Within HSE06, the (11-20) surface plane of Al6CuNiPt2 (P3m1) (8.3 Å film) is found to have a work function of 4.84 eV. The (110) surface plane of NbPtSi (Pnma) (9.8 Å film) was studied in PBEsol, where its work function equals 4.48 eV. Within r2SCAN, the (11-20) surface plane of Co2Ge2Ni (P-6m2) (7.7 Å film) (remark: not the ground state) is found to have a work function of 4.87 eV. Within r2SCAN+D3(BJ), a two-dimensional structure of Ni2TaTe2 (Pnma) (2 layers) is found to have a work function of 4.42 eV. Within r2SCAN, the (001) surface plane of Cu4Pt (I4/m) (3.7 Å film) is found to have a work function of 4.94 eV. Within r2SCAN+SOC, the (11-20) surface of MoRu7 (P-6m2) (5.4 Å film) is found to have a work function of 4.45 eV. Within r2SCAN+D4, the (100) surface of CaAuIn (Pnma) (7.3 Å film) is found to have a work function of 2.79 eV. Within PBEsol, the (010) surface plane of GeNb2Ni2Si (Pmc2_1) (14.2 Å film) is found to have a work function of 4.18 eV.